Computed values

At the PBE+D3(BJ) level, a free-standing 2D crystal of GeSSe [P3m1, #156] (number of layers: 1) shows an avg. NN distance r_NN of 2.477 angstrom, a distance between the outermost atomic planes of 2.910 angstrom and a cell parameter a of 3.502 angstrom.
According to SevenNet-l3i5 (machine-learned potential), HfZr₂Ti₂N₅ [R3m, #160] has an isotropic shear modulus μ (Hill approximation) of 129.6 GPa, a Young's modulus E in the Hill approximation of 332.7 GPa, an elastic stiffness c11 of 416.2 GPa, an elastic stiffness c12 of 174.9 GPa, an elastic stiffness c13 of 182.2 GPa and an elastic stiffness c33 of 395.7 GPa.